{"formula": "Ru(EtCp)2 adsorbed on Ru(0001), with a full layer of H in fcc hollows", "case": "molecularly adsorbed at 0.99 per nm²", "xc": "r2SCAN+rVV10", "net Bader charge of the adsorbate [e]": 0.06, "adsorbate-induced work-function shift, Δφ [eV]": -0.58}